tetragonal LiOH (space group P4/nmm), -1% biaxial strain in the (001) plane by r²SCAN+D3(BJ) → theoretical min. direct gap 5.136 eV